First-principles data

U2Ir2In (space group P4/mbm, no. 127) by DFT (r2SCAN) → net spin moment 0.77 Bohr magnetons per atom
CuAlF6 (space group R-3, no. 148), V_{Al}^{0}, 32-atom cell, chemical potentials of the pure elements by DFT (r2SCAN) → energy of formation 18.07 eV
LaYMg6 (space group P4/mmm, no. 123) by hybrid DFT (HSE06) → DOS near E_F (about ±0.4 eV) 0.407 states/eV per atom, Voigt–Reuss–Hill shear modulus 27.03 GPa, Young's modulus (Voigt–Reuss–Hill average) 66.07 GPa, elastic stiffness c11 85.33 GPa, elastic stiffness c12 3.51 GPa, elastic stiffness c13 30.48 GPa
RhZn2Ga (space group P6_3/mmc, no. 194), C_{i}^{0}, 32-atom simulation cell by HISS → DOS near E_F (about ±0.4 eV) 0.204 states/eV per atom
PbVAsO6 (space group P312, no. 149), neutral vanadium self-interstitial, 27-atom cell, chemical potentials of the pure elements by hybrid DFT (HSE06) (remark: doubtful: it includes the strain energy of another functional's geometry) → energy of formation -5.31 eV
Nb2Mn3Al (space group P63/mmc), (10-10) surface, 4.2 Å film by PBEsol+DMFT → largest lasting magnetic moment of any d shell in the paramagnetic regime 3.234 Bohr magnetons, largest instantaneous d-electron local moment 3.446 Bohr magnetons
YFeCrSi2 (space group I-4m2, no. 119) by DFT (PBEsol) → mean atomic volume 15.2 Å^3/atom
Ba3FeN3 (space group P63/m), B substituting for N, 1 in 12 by DFT (PBEsol) → substitution energy E_sub 2.55 eV